- MgO, Mg-site Fe, charge +2, spin 2, about D4h symmetry, nucleus: Mg with 6 O at 2.05 to 2.16 Å, 3.01 Å from the atom with the most spin, mean of 8 alike: DD-PBE0 on HSE06 geometries (remark: the isotropic part lacks core polarization) ²⁵Mg isotropic hyperfine coupling constant -0.15 MHz, axial component b of the ²⁵Mg hyperfine tensor (A∥ = A_iso + 2b) -0.18 MHz